Computed values

Within PET-MAD-S 1.6 (machine-learned potential), Ta₂Cl (C2/m) is found to have a V/N of 17.2 Å^3/atom.
BaSr₂Ru₃O₉ (P4/mmm) was studied in SCAN, where its magnetic moment per atom equals 0.42 μ_B/atom.